compound  space group  case  functional  result  measured
Al2Ag3Au3  P-62m, #189  -  DFT (r2SCAN)  unit-cell edge length a 7.325 angstrom; c-axis lattice parameter 2.906 angstrom  -
L12 Cu3Pd  -  substitutional Ge on the Pd site (GePd), site fraction 1/8  DFT (r2SCAN)  unit-cell edge length a 3.670 angstrom; ⟨d_NN⟩ (dopant site, 12-fold coordination) 2.588 angstrom; volume change per atom -0.218 %  -
Ni4Co2FeMn  P4/mmm, #123  substitutional Ru on the Co site (RuCo) (next to 4 Mn and 8 Ni), site fraction 1/8  DFT (PBEsol)  unit-cell edge length a 3.470 angstrom; c-axis lattice parameter 7.140 angstrom; ⟨d_NN⟩ (dopant site, 12-fold coordination) 2.509 angstrom; volume change per atom 0.932 %  -
RuPtAl4  R-3m  Hg substituting for Al (4-fold site), 1 in 16  DFT (r2SCAN)  unit-cell edge length a 4.154 angstrom; c-axis lattice parameter 20.72 angstrom; ⟨d_NN⟩ (dopant site, 4-fold coordination) 2.669 angstrom; volume change per atom 2.069 %  -
SnPbAg2Cl6  R3, #146  substitutional Zn on the Ag site (ZnAg) (site 2 of 2), 25% Zn doping  DFT (PBEsol)  unit-cell edge length a 6.965 angstrom; c-axis lattice parameter 19.00 angstrom; ⟨d_NN⟩ (dopant site, 6-fold coordination) 2.588 angstrom; volume change per atom -0.290 %  -
NbCrB2  Pm  -  DFT (r2SCAN)  unit-cell edge length a 3.126 angstrom; lattice parameter b 3.032 angstrom; c-axis lattice parameter 4.454 angstrom; D_calc 6.994 g/cm³; average nearest-neighbor distance 2.039 angstrom; mean separation ⟨d⟩ between niobium and its 7 closest neighbors 2.349 angstrom  -
NbSnTiS6  Cm, #8  -  r²SCAN+D3(BJ)  unit-cell edge length a 13.11 angstrom; lattice parameter b 3.484 angstrom; c-axis lattice parameter 8.461 angstrom; conventional unit cell angle β 105.1 degrees  -
Mo4Nb  I4/m, #87  substitutional Zr on the Nb site (ZrNb), site fraction 1/5  DFT (r2SCAN)  unit-cell edge length a 7.129 angstrom; c-axis lattice parameter 3.179 angstrom; ⟨d_NN⟩ (dopant site, 8-fold coordination) 2.807 angstrom; volume change per atom 0.731 %  -
BiInO3 (bismuth indate)  Pnma, #62  substitutional Ti on the In site (TiIn), site fraction 1/8  hybrid DFT (HSE06)  unit-cell edge length a 6.006 angstrom; lattice parameter b 8.071 angstrom; c-axis lattice parameter 5.570 angstrom; ⟨d_NN⟩ (dopant site, 6-fold coordination) 2.097 angstrom; volume change per atom -1.228 %  -
CaHf3N4  P63/mmc  -  DFT (r2SCAN)  unit-cell edge length a 3.228 angstrom; c-axis lattice parameter 21.70 angstrom  -
TlScK2I6  R3, #146  substitutional Sr on the K site (SrK) (site 1 of 2), site fraction 1/8  DFT (r2SCAN)  unit-cell edge length a 8.427 angstrom; c-axis lattice parameter 22.05 angstrom; ⟨d_NN⟩ (dopant site, 6-fold coordination) 3.317 angstrom; volume change per atom -0.129 %  -
Ti2Ga5  P4/mbm  -  DFT (r2SCAN)  unit-cell edge length a 9.106 angstrom; c-axis lattice parameter 2.771 angstrom; D_calc 6.424 g/cm³; average nearest-neighbor distance 2.711 angstrom; shortest nearest-neighbor distance 2.706 angstrom  -
NiCu8Al3  C2  Li substituting for Cu (site 5 of 5), 1 in 32  DFT (r2SCAN)  unit-cell edge length a 5.186 angstrom; lattice parameter b 5.181 angstrom; c-axis lattice parameter 10.98 angstrom; ⟨d_NN⟩ (dopant site, 12-fold coordination) 2.588 angstrom; volume change per atom 0.205 %  -
Ga5FeZr  P4/mmm, #123  -  DFT (r2SCAN)  unit-cell edge length a 4.082 angstrom; c-axis lattice parameter 6.687 angstrom  -
InGaAs2  R3  Si substituting for Ga (site 1 of 2), 12.5% Si  DFT (r2SCAN)  unit-cell edge length a 10.23 angstrom; c-axis lattice parameter 12.46 angstrom; ⟨d_NN⟩ (dopant site, 4-fold coordination) 2.428 angstrom; volume change per atom 0.066 %  -
SnSe (tin selenide)  I4/mmm, #139  -  DFT (r2SCAN)  unit-cell edge length a 4.269 angstrom; c-axis lattice parameter 13.04 angstrom; D_calc 5.525 g/cm³; average nearest-neighbor distance 2.702 angstrom; shortest nearest-neighbor distance 2.702 angstrom  SnSe (Pnma): density = 6.13 g/cm³